According to MACE-MPA-0+D3(BJ) (machine-learned potential), BiInTa₂Se₈ (space group P2) (at 0.5 GPa) has a volume per atom of 24.3 Å^3/atom.
At the r²SCAN+SOC level, HfMoN₂ (space group P6̄m2) shows a volume per atom of 12.6 Å^3/atom.
According to PET-MAD-S 1.6 (machine-learned potential), NaCl-type InAs has a formation enthalpy of -0.14 eV atom⁻¹. As measured, InAs (ZnS type, F-43m) has a formation enthalpy of -57.7 kJ/mol (298 K).
At the HSE06@PBE level, K₂SbNbO₆ (space group P4/mmm) shows a calculated smallest direct gap of 2.964 eV.
At the PBEsol level, Ba₂Zr₂Ni₃O₈ (space group I4/mmm) shows a volume per atom of 13.6 Å^3/atom.
According to PET-MAD-S 1.6 (machine-learned potential), ZrWTe₈ (space group P422) (+3.6% biaxial strain in the (001) plane) has a volume per atom of 33.1 Å^3/atom.
According to PBE, fcc LaH₃ has a volume per atom of 10.8 Å^3/atom.
According to HSEsol, InScO3 (space group R32) has a calculated smallest direct gap of 4.665 eV.
At the PBE level, Ga2NAs (space group P3m1) shows an electronic DOS in a window of about ±0.4 eV centered on the Fermi energy of 0.102 states/eV per atom.
According to rev-vdW-DF2, PbMgSe2 (space group Cm) has a calculated smallest direct gap of 0.982 eV.
At the revTPSS level, Pt₂Al₃ (space group P3̄m1) (at 12 GPa) shows an electronic DOS in a window of about ±0.2 eV centered on the Fermi energy of 0.167 states/eV per atom.
According to LDA, Mg₈S₃Se₃Te₂ (space group P3m1) has a lowest Γ-point phonon frequency excluding acoustic modes (imaginary reported as negative) of 20.73 cm^-1.
According to PBEsol, B2 ZrRu (space group Pm3̄m) (-2.4% biaxial strain in the (001) plane) has an electronic DOS in a window of about ±0.2 eV centered on the Fermi energy of 0.352 states/eV per atom, a mean carrier speed at the Fermi energy of 6.708 10⁵ m/s, an E_strained − E_unstrained of 24.02 meV/atom and a direction-averaged in-plane stress σ_ip (positive for tension) of -9.892 GPa.
According to SevenNet-0 (machine-learned potential), YLuO₃ (space group R32) has a formation enthalpy of -3.62 eV atom⁻¹.
According to optB88-vdW, La-123 (Ba₂LaCu₃O₇) (-1% uniaxial strain along [001]) has a calculated electronic band gap of 0.00 eV.
At the PBE+D3(BJ) level, AgInCl4 (space group C2/m) (+0.75% biaxial strain in the (100) plane) shows a first-shell In bond distance (max.) of 2.611 Å and an out-of-plane strain normal to (100) of -0.587 %.